| Compound | Symmetry | Case | Functional | Remark | Result |
|---|---|---|---|---|---|
| CuMnO2 | P-1 | +1.5% uniaxial strain along [001] | SevenNet-0 (machine-learned potential) | - | strain energy per atom 0.950 meV per atom; uniaxial stress (+ tensile, − compressive) 1.809 GPa |
| In2AlGaN4 | P3m1 | -1.6% uniaxial strain along [11-20] | GFN1-xTB (tight binding) | - | strain energy per atom 1.213 meV per atom; uniaxial stress (+ tensile, − compressive) -1.636 GPa |
| hcp metallic rhodium | No. 194 | +1% uniaxial strain along [0001], other dimensions held | MEAM (force field) | - | strain energy per atom 2.259 meV per atom; uniaxial stress (+ tensile, − compressive) 5.159 GPa |
| Cu2MgSnS4 | I-4 | +1% biaxial strain in the (001) plane | GGA-PBE | - | strain energy per atom 0.809 meV per atom; ⟨σ∥⟩ (tension positive) 0.664 GPa |
| BaPbZr2O6 | No. 25 | +3% biaxial strain in the (001) plane, other dimensions held | LAK | - | strain energy per atom 25.53 meV per atom; ⟨σ∥⟩ (tension positive) 8.686 GPa |
| hexagonal close-packed ruthenium metal | - | +2.25% shear strain between [0001] and [1-100] | MACE-MPA-0 (machine-learned potential) | - | strain energy per atom 4.119 meV per atom; tangential stress 4.213 GPa |
| WMoSe4 | Pmmn | +0.5% uniaxial strain along [010] | MACE-MPA-0+D3(BJ) (machine-learned potential) | - | strain energy per atom 0.104 meV per atom; uniaxial stress (+ tensile, − compressive) 0.334 GPa |
| trirutile lithium hexafluorotitanate | - | -1% uniaxial strain along [100] | SevenNet-l3i5 (machine-learned potential) | - | strain energy per atom 0.209 meV per atom; uniaxial stress (+ tensile, − compressive) -0.592 GPa |
| zinc-blende aluminium phosphide | No. 216 | -1.2% biaxial strain in the (110) plane | LDA | - | strain energy per atom 3.361 meV per atom; ⟨σ∥⟩ (tension positive) -2.170 GPa |
| 2H-silver indium oxide | - | -3% biaxial strain in the (0001) plane, other dimensions held | LDA | - | strain energy per atom 22.87 meV per atom; ⟨σ∥⟩ (tension positive) -9.106 GPa |
| ordered Ga0.5Al0.5N | No. 6 | -0.75% biaxial strain in the (100) plane | PET-OMat-S+D3(BJ) (machine-learned potential) | - | strain energy per atom 1.883 meV per atom; ⟨σ∥⟩ (tension positive) -4.530 GPa |
| GaAl2Sb2As | No. 44 | +1.5% biaxial strain in the (001) plane | CHGNet 0.3.0 (machine-learned potential) | - | strain energy per atom 0.910 meV per atom; ⟨σ∥⟩ (tension positive) 0.347 GPa |
| NbCrCN | No. 156 | +2% biaxial strain in the (11-20) plane | SevenNet-l3i5 (machine-learned potential) | - | strain energy per atom 9.997 meV per atom; ⟨σ∥⟩ (tension positive) 5.822 GPa |
| hydrogen | No. 65 | +2.25% shear strain between [010] and [100] | PET-OMAD-S+D3(BJ) (machine-learned potential) | doubtful: it relaxed to a cell whose proportions differ from the given one's by over 8% | strain energy per atom 0.012 meV per atom; tangential stress 0.023 GPa |
| ordered Mg0.5Zn0.5O | No. 187 | +0.8% uniaxial strain along [0001] | GGA-PBEsol | - | strain energy per atom 0.313 meV per atom; uniaxial stress (+ tensile, − compressive) 1.247 GPa |
| W2MoO9 | Cmmm | +1.5% uniaxial strain along [001] | GGA-PBE | - | strain energy per atom 5.035 meV per atom; uniaxial stress (+ tensile, − compressive) 8.137 GPa |
| Rb2PbO3 | No. 63 | +1.6% uniaxial strain along [100], other dimensions held | GGA-PBEsol | - | strain energy per atom 0.868 meV per atom; uniaxial stress (+ tensile, − compressive) 1.069 GPa |
| ordered Ga0.6Al0.4P | No. 8 | -1% uniaxial strain along [100] | LDA | - | strain energy per atom 1.003 meV per atom; uniaxial stress (+ tensile, − compressive) -1.553 GPa |
| Ge2Bi2Te5 | Cm | +1.5% uniaxial strain along [100] | GGA-PBEsol | - | strain energy per atom 1.100 meV per atom; uniaxial stress (+ tensile, − compressive) 0.815 GPa |
| Mg2Pb | Fm-3m | +1.5% uniaxial strain along [001] | EAM (force field) | - | strain energy per atom -0.115 meV per atom; uniaxial stress (+ tensile, − compressive) -0.086 GPa |
| ordered In0.5Ga0.5P | No. 156 | +2.4% biaxial strain in the (0001) plane, other dimensions held | PET-MAD-S 1.6 (machine-learned potential) | - | strain energy per atom 13.54 meV per atom; ⟨σ∥⟩ (tension positive) 3.741 GPa |
| Sr3Hf3Al16 | No. 12 | -2% biaxial strain in the (001) plane | GGA-PBE | doubtful | strain energy per atom 7.634 meV per atom |
| Sc2GaY2N5 | No. 139 | +0.5% uniaxial strain along [100] | LAK | - | strain energy per atom 0.291 meV per atom; uniaxial stress (+ tensile, − compressive) 1.463 GPa |
| ordered Si0.5Ge0.5 | No. 11 | -1% biaxial strain in the (001) plane | GFN1-xTB (tight binding) | - | strain energy per atom 2.219 meV per atom; ⟨σ∥⟩ (tension positive) -1.543 GPa |
| manganese disulfide | No. 227 | +0.75% uniaxial strain along [111] | MACE-MPA-0 (machine-learned potential) | - | strain energy per atom 0.238 meV per atom; uniaxial stress (+ tensile, − compressive) 0.540 GPa |
| PbSi5C6 | No. 156 | -3.6% biaxial strain in the (0001) plane | GGA-PBE | - | strain energy per atom 47.86 meV per atom; ⟨σ∥⟩ (tension positive) -19.36 GPa |
| MoSeS | C2/m | -1% biaxial strain in the (100) plane | SevenNet-0+D3(BJ) (machine-learned potential) | - | strain energy per atom 2.752 meV per atom; ⟨σ∥⟩ (tension positive) -2.396 GPa |
| WSSe | - | free-standing 2D crystal, +1% uniaxial strain along a shortest lattice vector | Stillinger-Weber (force field) | - | strain energy per atom 1.122 meV per atom; uniaxial stress (tension positive) 1.199 N/m |
| In2GaAlP4 | Cm | -3% biaxial strain in the (001) plane | r²SCAN | - | strain energy per atom 18.46 meV per atom; ⟨σ∥⟩ (tension positive) -4.412 GPa |
| potassium phosphide | No. 194 | +5.4% shear strain between [1-100] and [0001] | GGA-PBE | - | strain energy per atom 1.702 meV per atom; tangential stress 0.281 GPa |
| Mg2AsCl | No. 160 | -1.5% biaxial strain in the (0001) plane | GGA-PBEsol | - | strain energy per atom 3.228 meV per atom; ⟨σ∥⟩ (tension positive) -1.330 GPa |
| PbGeSi14 | No. 111 | -2% biaxial strain in the (100) plane | GGA-PBEsol | - | strain energy per atom 8.095 meV per atom; ⟨σ∥⟩ (tension positive) -3.152 GPa |